First-principles data

PBEsol ΔSCF on r²SCAN+rVV10 geometries run on pristine Rh(111), surface Rh atom (bonded to 9 Rh, and to Cl and W of the adsorbate; 0.1 Å above the adsorbate-free surface's top heavy atom) beside reacted WOCl4 (split into Cl2OW (on Rh) and 2 × Cl (on Rh)), coverage 1.01 per nm² (remark: its lab check passed, but had no case like this; other products may be lower) finished: Rh 3d5/2 binding energy (referenced to the Fermi level, calibrated to one measured line) = 307.09 eV, Rh 3d5/2 chemical shift referenced to the substrate's own Rh 3d5/2 line = -0.12 eV